Simulation summary

We ran HSE06+rVV10 on r²SCAN+rVV10 geometries on one antimony atom on free-standing monolayer 1H-MoS2 with one molybdenum vacancy (where it lands, in a periodic sheet of 80 atoms) and found that its highest filled level relative to the vacuum (on the atom's side) is -5.73 eV and its lowest empty level relative to the vacuum (on the atom's side) is -4.70 eV.
We ran HSE06+rVV10 on r²SCAN+rVV10 geometries on one hafnium atom on free-standing monolayer 1H-WSe2 with one tungsten vacancy (where it lands from above, in a periodic sheet of 80 atoms) and found that its highest filled level relative to the vacuum (on the atom's side) is -5.53 eV and its lowest empty level relative to the vacuum (on the atom's side) is -4.95 eV.
When one Ag atom on free-standing monolayer h-BN with a four-atom hole (one N and its three neighbours) whose 6 rim atoms are replaced by O (where it lands, in a periodic sheet of 68 atoms) is calculated with HSE06+rVV10 on r²SCAN+rVV10 geometries, the highest filled level relative to the vacuum (on the atom's side) is -3.60 eV and the lowest empty level relative to the vacuum (on the atom's side) is -2.07 eV.
We ran r²SCAN+rVV10 on isolated V atom on substrate-free 1T-HfS2 single layer with a cross-layer S vacancy pair on nearest-neighbour top and bottom sites (where it lands, in a periodic sheet of 46 atoms) (remark: the spin state depends on the k-mesh) and found that its highest filled level relative to the vacuum (on the atom's side) is -4.91 eV and its lowest empty level relative to the vacuum (on the atom's side) is -4.76 eV.
We ran r²SCAN+rVV10 on one Zr atom on free-standing pristine monolayer 1H-MoSe2 (where it lands, in a periodic sheet of 81 atoms) and found that its highest filled level relative to the vacuum (on the atom's side) is -3.95 eV and its lowest empty level relative to the vacuum (on the atom's side) is -3.64 eV.
We ran r²SCAN+rVV10 on Ru adatom on free-standing single-layer 1H-MoS2 containing three empty S columns about one ring (where it lands, in a periodic sheet of 75 atoms) and found that its highest filled level relative to the vacuum (on the atom's side) is -5.69 eV and its lowest empty level relative to the vacuum (on the atom's side) is -5.13 eV.
We ran r²SCAN+rVV10 on isolated Cu atom on substrate-free 1T-SnS2 single layer with a cross-layer S vacancy pair on nearest-neighbour top and bottom sites (where it lands, in a periodic sheet of 46 atoms) and found that its highest filled level relative to the vacuum (on the atom's side) is -5.83 eV and its lowest empty level relative to the vacuum (on the atom's side) is -5.41 eV.
When single sodium adatom on suspended monolayer WS2 (1H polytype) without defects (where it lands, in a periodic sheet of 81 atoms) is calculated with r²SCAN+rVV10 (remark: the spin state depends on the k-mesh), the highest filled level relative to the vacuum (on the atom's side) is -3.22 eV and the lowest empty level relative to the vacuum (on the atom's side) is -3.16 eV.
We ran HSE06+rVV10 on r²SCAN+rVV10 geometries on one Cu atom on a free-standing GaS monolayer missing one S atom from its upper face (where it lands from above, in a periodic sheet of 63 atoms) and found that its highest filled level relative to the vacuum (on the atom's side) is -5.10 eV and its lowest empty level relative to the vacuum (on the atom's side) is -4.10 eV.
When lone hafnium atom on a free-standing one-layer 1H-WS2 membrane with a small pore of two neighbouring missing S columns (where it lands, in a periodic sheet of 77 atoms) is calculated with HSE06+rVV10 on r²SCAN+rVV10 geometries, the highest filled level relative to the vacuum (on the atom's side) is -5.54 eV and the lowest empty level relative to the vacuum (on the atom's side) is -4.15 eV.
We ran HSE06+rVV10 on r²SCAN+rVV10 geometries on single Zn atom on suspended single-layer 1H-MoS2 with one V_S in the top face (where it lands from above, in a periodic sheet of 80 atoms) and found that its highest filled level relative to the vacuum (on the atom's side) is -5.91 eV and its lowest empty level relative to the vacuum (on the atom's side) is -4.51 eV.
When one Na atom on a free-standing GaS monolayer missing one S atom from its upper face (where it lands from above, in a periodic sheet of 63 atoms) is calculated with HSE06+rVV10 on r²SCAN+rVV10 geometries, the highest filled level relative to the vacuum (on the atom's side) is -4.31 eV and the lowest empty level relative to the vacuum (on the atom's side) is -3.41 eV.
When K adatom on free-standing single-layer 1H-MoS2 containing three empty S columns about one ring (where it lands, in a periodic sheet of 75 atoms) is calculated with r²SCAN+rVV10, the highest filled level relative to the vacuum (on the atom's side) is -5.02 eV and the lowest empty level relative to the vacuum (on the atom's side) is -4.54 eV.
We ran HSE06+rVV10 on r²SCAN+rVV10 geometries on Al (single atom) / free-standing pristine 1L InSe (where it lands, in a periodic sheet of 64 atoms) (remark: the spin state depends on the k-mesh) and found that its highest filled level relative to the vacuum (on the atom's side) is -4.02 eV and its lowest empty level relative to the vacuum (on the atom's side) is -3.88 eV.
We ran HSE06+rVV10 on r²SCAN+rVV10 geometries on isolated Pt atom on substrate-free 1T-HfSe2 single layer with a cross-layer Se vacancy pair on nearest-neighbour top and bottom sites (where it lands, in a periodic sheet of 46 atoms) and found that its highest filled level relative to the vacuum (on the atom's side) is -4.92 eV and its lowest empty level relative to the vacuum (on the atom's side) is -4.63 eV.
We ran HSE06+rVV10 on r²SCAN+rVV10 geometries on single Zr atom on freestanding pristine monolayer 1T-ZrS2 (where it lands, in a periodic sheet of 48 atoms) and found that its highest filled level relative to the vacuum (on the atom's side) is -5.05 eV and its lowest empty level relative to the vacuum (on the atom's side) is -4.45 eV.
We ran r²SCAN+rVV10 on lone chromium atom on a free-standing one-layer 1H-MoS2 membrane with a small pore of two neighbouring missing S columns (where it lands, in a periodic sheet of 77 atoms) and found that its highest filled level relative to the vacuum (on the atom's side) is -5.65 eV and its lowest empty level relative to the vacuum (on the atom's side) is -4.87 eV.
When one Co atom on free-standing monolayer 1H-WSe2 with O in place of one Se of the upper face (where it lands from above, in a periodic sheet of 81 atoms) is calculated with r²SCAN+rVV10, the highest filled level relative to the vacuum (on the atom's side) is -4.13 eV and the lowest empty level relative to the vacuum (on the atom's side) is -3.75 eV.
When lone copper atom on a free-standing one-layer 1H-MoS2 membrane with a top-side S vacancy dimer (where it lands from above, in a periodic sheet of 79 atoms) is calculated with r²SCAN+rVV10, the highest filled level relative to the vacuum (on the atom's side) is -5.24 eV and the lowest empty level relative to the vacuum (on the atom's side) is -4.87 eV.
When one Cr atom on a free-standing InSe monolayer missing one Se atom from its upper face (where it lands from above, in a periodic sheet of 63 atoms) is calculated with r²SCAN+rVV10, the highest filled level relative to the vacuum (on the atom's side) is -5.16 eV and the lowest empty level relative to the vacuum (on the atom's side) is -4.06 eV.
When one Ni atom on free-standing monolayer 1H-MoS2 with three empty S columns about one ring (where it lands, in a periodic sheet of 75 atoms) is calculated with r²SCAN+rVV10, the highest filled level relative to the vacuum (on the atom's side) is -5.74 eV and the lowest empty level relative to the vacuum (on the atom's side) is -5.23 eV.
We ran r²SCAN+rVV10 on free-standing monolayer 1H-MoS2 with a 21.8° tilt boundary of pentagons and heptagons, with S-S bonds (in a periodic sheet of 120 atoms) (remark: the cell has a second, opposite boundary) and found that its highest filled level relative to the vacuum is -5.43 eV and its lowest empty level relative to the vacuum is -5.31 eV.
We ran r²SCAN+rVV10 on Rh adatom on free-standing single-layer 1H-MoS2 containing three empty S columns about one ring (where it lands, in a periodic sheet of 75 atoms) and found that its highest filled level relative to the vacuum (on the atom's side) is -5.61 eV and its lowest empty level relative to the vacuum (on the atom's side) is -5.29 eV.
We ran r²SCAN+rVV10 on single Mo atom on suspended single-layer 1T-PtS2 with one V_S in the top face (where it lands from above, in a periodic sheet of 47 atoms) and found that its highest filled level relative to the vacuum (on the atom's side) is -6.06 eV and its lowest empty level relative to the vacuum (on the atom's side) is -5.48 eV.